Simulation summary

Tl6ThI10 (space group P-1) / the learned potential PET-MAD, at its own relaxed structure and not DFT's / volume V after geometry optimisation with a machine-learned force field 50.11 Å3/atom / MLFF-predicted E_form after MLFF relaxation -0.965 eV/atom / ΔE_MLIP vs. competing phases (all phases MLIP-relaxed) 20 meV/atom
Pb2MnNbO6 (space group Cm) / r2SCAN+U / ρ_calc 8.34 g/cc / energy relative to competing phases 42 meV/atom
LiBaTaS4 (space group I-4) / r2SCAN meta-GGA / volume per atom 27 Å3/atom
MgB2C2 (space group Pbcn) / GGA-PBE / volume per atom 10 Å3/atom
Rh4CuAl3 (space group Pmmm) / r2SCAN meta-GGA / volume per atom 13 Å3/atom
MgHfO3 (space group R3c) / PBE0 / theoretical band gap 7.7 eV
Ni2Bi2Sb (space group P6_3/mmc) / r2SCAN meta-GGA / volume per atom 22 Å3/atom
MnPoBr6 (space group Fdd2) / r2SCAN+U+rVV10 (remark: the magnetic order is undecided) / net spin moment 0.0 Bohr magnetons per atom